1. bare RuAl(110), C atom (in C14H17Ru; bonded to H and 2 C, and to 2 Ru of the surface) of reacted Ru(EtCp)2 (split into C14H17Ru (on Al and Ru) and H (on Ru)), coverage 1.00 per nm²: r2SCAN ΔSCF on r2SCAN+rVV10 geometries (remark: not checked against measurements; other products may be lower) core-level C 1s binding-energy shift (relative to C bonded to H, 2 C and Ru in gaseous Ru(EtCp)2, the higher in binding energy of 2 such, after adding the adsorbate-free surface's work function) -0.49 eV, initial-state part of the C 1s shift (relative to C bonded to H, 2 C and Ru in gaseous Ru(EtCp)2, the higher in binding energy of 2 such, after adding the adsorbate-free surface's work function) 2.18 eV, final-state (screening) part of the C 1s shift (relative to C bonded to H, 2 C and Ru in gaseous Ru(EtCp)2, the higher in binding energy of 2 such, after adding the adsorbate-free surface's work function) -2.67 eV
2. pristine (010) facet of Pnma NiSi (smallest lattice constant b), C atom (in C6H7; bonded to H and 2 C, and to Si of the surface) of reacted Pt(MeCp)Me3 (split into C2H6Pt (on Ni and Si), C6H7 (on Ni and Si) and CH3 (on Si)), areal coverage of 0.89 per square nanometer: r2SCAN ΔSCF on r2SCAN+rVV10 geometries (remark: not checked against measurements; the thin slab distorts; the surface is metastable, as it has a lower form; other products may be lower) core-level C 1s binding-energy shift (relative to C bonded to H, 2 C and Pt in gaseous Pt(MeCp)Me3, a mean over 2 such atoms, after adding the adsorbate-free surface's work function) -1.27 eV, initial-state part of the C 1s shift (relative to C bonded to H, 2 C and Pt in gaseous Pt(MeCp)Me3, a mean over 2 such atoms, after adding the adsorbate-free surface's work function) 0.65 eV, final-state (screening) part of the C 1s shift (relative to C bonded to H, 2 C and Pt in gaseous Pt(MeCp)Me3, a mean over 2 such atoms, after adding the adsorbate-free surface's work function) -1.92 eV
3. SiO2(101) (α-cristobalite, single SiOH: 4.9 nm⁻²), C atom (in C9H17N2Zr; bonded to 3 H and N; one of 4 alike) of the adsorbed product of the step O-H* + ZrCp(NMe2)3 → O-Zr(C5H5)(NMe2)2* + HNMe2, areal coverage of 0.61 per square nanometer: PBEsol ΔSCF on r2SCAN+rVV10 geometries (remark: not checked against measurements; the product may have lower forms) C 1s core-level shift relative to C bonded to 3 H and N in gas-phase ZrCp(NMe2)3 0.35 eV
4. 4H-SiC/SiO2 heterostructure formed on the polar faces, C atom (bonded to 3 Si at 1.79 to 1.80 Å; 2.3 Å from the defect's centre; 1.0 Å into the 4H-SiC from the interface at the Si face (0001) of 4H-SiC) at a Si vacancy with added 3 H (charge -1; 3.4 Å into the 4H-SiC from the interface at the Si face (0001) of 4H-SiC) in a stack: HSE06 ΔSCF (remark: atoms' shifts narrowly missed their lab check; one small model of the interface) C 1s core-level shift relative to the same atom in the defect-free structure -2.17 eV
5. Ir(111)-(2×2) with 0.25 ML of O in fcc sites, C atom (bonded to 3 H and C; one of 3 alike) of intact adsorbed dicobalt hexacarbonyl tert-butylacetylene, areal coverage of 0.98 per square nanometer: PBEsol ΔSCF on r2SCAN+rVV10 geometries (remark: not checked against measurements; at best metastable, as a reacted form is lower) core-level C 1s binding-energy shift (relative to C bonded to 3 H and C in gaseous CCTBA, after adding the adsorbate-free surface's work function) -1.08 eV
6. (2×1)-reconstructed Ge(100) surface with one Ge–SH and one Ge–H per dimer, all Ge–SH on the same side of the row, C atom (in C2H6In; bonded to 3 H and In; one of 2 alike) of the adsorbed product of the step S-H* + InMe3 → S-InMe2* + CH4, areal coverage of 0.78 per square nanometer: HSE06 ΔSCF on r2SCAN+rVV10 geometries (remark: not checked against measurements; the product may have lower forms) C 1s CLS (ref.: C bonded to 3 H and In in InMe3 gas) -0.80 eV
7. bare wurtzite ZnO(10-10), C atom (in C2H6N; bonded to 3 H and N; C-N 1.42 Å) of the adsorbed product of the step Hf(NMe2)4 → Hf(NMe2)3* + NMe2*, coverage 0.75 per nm²: r2SCAN ΔSCF on r2SCAN+rVV10 geometries (remark: not checked against measurements; the product may have lower forms) C 1s core-level shift (CLS) vs. C bonded to 3 H and N in gas-phase TDMAH, averaged over 8 such atoms -0.58 eV, initial state contribution to the C 1s XPS shift relative to C bonded to 3 H and N in Hf(NMe2)4 vapour, mean of 8 such atoms 0.82 eV, ΔBE_final(C 1s) vs. gas-phase TDMAHf, C with 3 H and N neighbours, mean over 8 such atoms -1.40 eV
8. clean monoclinic HfO2(-111) surface, C atom (bonded to 2 H, C and S) of intact adsorbed BuSH, areal coverage of 0.76 per square nanometer: HSE06 ΔSCF on r2SCAN+rVV10 geometries (remark: not checked against measurements) core-level C 1s binding-energy shift (relative to C bonded to 2 H, C and S in gaseous BuSH) -0.47 eV
9. pristine ruthenium (0001) substrate, C atom (bonded to H, O and 2 C; C-O 1.42 Å, C-C 1.52 Å) of intact adsorbed Hf(OiPr)4, areal coverage of 0.63 per square nanometer: RPBE ΔSCF on r2SCAN+rVV10 geometries (remark: not checked against measurements; a charge-transfer final state, so the main line may lie higher) core-level C 1s binding-energy shift (relative to C bonded to H, O and 2 C in gaseous Hf(OiPr)4, after adding the adsorbate-free surface's work function) -0.42 eV
10. bare Rh(111), C atom (bonded to 3 H and S) of intact adsorbed MeSH, coverage 1.01 per nm²: RPBE ΔSCF on r2SCAN+rVV10 geometries (remark: not checked against measurements; at best metastable, as a reacted form is lower) core-level C 1s binding-energy shift (relative to C bonded to 3 H and S in gaseous MeSH, after adding the adsorbate-free surface's work function) -1.62 eV
11. AlN(0001), with three F for every four top Al atoms, C atom (in C2H5; bonded to 2 H and C, and to Al of the surface) of reacted ZnEt2 (split into C2H5Zn (on F) and C2H5 (on Al)), coverage 1.00 per nm²: r2SCAN ΔSCF on r2SCAN+rVV10 geometries (remark: not checked against measurements; the slab has an unscreened polarization field; other products may be lower) C 1s XPS binding-energy shift relative to C bonded to 2 H, C and Zn in gas-phase DEZn -0.53 eV, initial-state C 1s CLS relative to C bonded to 2 H, C and Zn in gas-phase DEZn 0.53 eV, final-state (screening) part of the C 1s shift (relative to C bonded to 2 H, C and Zn in gaseous ZnEt2) -1.06 eV
12. hydroxylated β-Ga2O3(010), with 5.8 terminal OH and 5.8 bridging OH per nm², C atom (in C4H10GaO3; bonded to 2 H, O and C) of the adsorbed product of the step O-GaEt2* + O3 → O-GaEt(CH2CH2-OOOH)* (earlier: GaEt3 binds at O-H and loses Et as C2H6), coverage 0.73 per nm²: HSE06 ΔSCF on r2SCAN+rVV10 geometries (remark: not checked against measurements; the product may have lower forms) C 1s chemical shift ΔE_b against C with 3 H and one C as neighbours in triethylgallium vapour 1.24 eV